Computed values

Task: estimate the rVV10 result for Sn2PtS6 (C2/m).
Answer: minimum optical phonon frequency ω_min at the Γ point (imaginary modes negative) 63.41 cm^-1

Task: estimate the r2SCAN result for Al₂InLuO₆ (P3̄m1).
Answer: conduction-band effective mass 0.41 mₑ